| Compound | Symmetry | System | Functional | Remark | Result |
|---|---|---|---|---|---|
| ordered Mg<sub>0.25</sub>Zn<sub>0.75</sub>Se | P-43m, no. 215 | - | DFT (PBE) | - | polycrystalline longitudinal sound velocity 4.278 km s⁻¹; transverse sound velocity v<sub>t</sub> of the polycrystalline aggregate 2.236 km s⁻¹; Debye temperature from elastic constants 256.8 K |
| HfSSe | - | V<sub>Se</sub> (q = 0) in a sheet, 36-atom cell | DFT (PBE) | doubtful | vacuum work function 4.79 eV |
| Mg<sub>5</sub>ZnO<sub>6</sub> | C2/m, no. 12 | In<sub>Mg</sub> (site 3 of 3), 1 in 10 | DFT (PBEsol) | - | unit cell dimension a 15.81 Å; cell parameter along the b axis 3.039 Å; c lattice constant 5.252 Å; mean distance between the dopant and its 6 nearest neighbours 2.241 Å; ΔV<sub>atom</sub>/V<sub>atom</sub> 5.613 % |
| GST124(10-11) slab | R-3m, no. 166 | 3.7 Å film | DFT (PBEsol) | - | N(E) within ~0.2 eV of E<sub>F</sub> 0.527 states/eV per atom |
| SrGaAl | P-6m2, no. 187 | - | DFT (PBEsol) | - | N(E) within ~0.4 eV of E<sub>F</sub> 0.520 states/eV per atom |
| zincblende Sn<sub>0.5</sub>Ge<sub>0.5</sub> | - | In<sub>Sn</sub>, 12.5% In | DFT (PBE) | - | N(E) within ~0.4 eV of E<sub>F</sub> 0.171 states/eV per atom |
| HfZrTiSe<sub>6</sub> | Cm, no. 8 | - | PBE+D3(BJ) | - | average interlayer spacing 5.973 Å |
| CsSeO<sub>4</sub> | I4<sub>1</sub>/amd, no. 141 | - | MACE-MPA-0 (machine-learned potential) | doubtful: it relaxed to a cell whose proportions differ from the given one's by over 8% | heat of formation -1.03 eV per atom |
| Ca<sub>2</sub>Ti<sub>2</sub>MnO<sub>8</sub> | C2/m, no. 12 | - | DFT (r2SCAN) | doubtful: it includes the strain energy of another functional's geometry | heat of formation -3.13 eV per atom |
| Cd2Hg2Zn4P4BrCl3 | Fmm2 | - | PET-OMAD-S (machine-learned potential) | - | bulk modulus B 37 GPa |
| NbW3Se8 | Pmm2 | Mo substituting for W (site 3 of 3), 1 in 6 | DFT-LDA | doubtful | N(E) within ~0.4 eV of E<sub>F</sub> 0.264 states/eV per atom |
| Hf<sub>2</sub>CoCuGe<sub>2</sub>(11-20) slab | R3m, no. 160 | 6.2 Å film | DFT (PBEsol) | - | surface energy γ 2.23 J/m^2 |